Computed values

We ran r²SCAN+rVV10 on the (103) facet of MgBaI₄ in I4₁/a and found that its surface energy is 0.26 J/m2.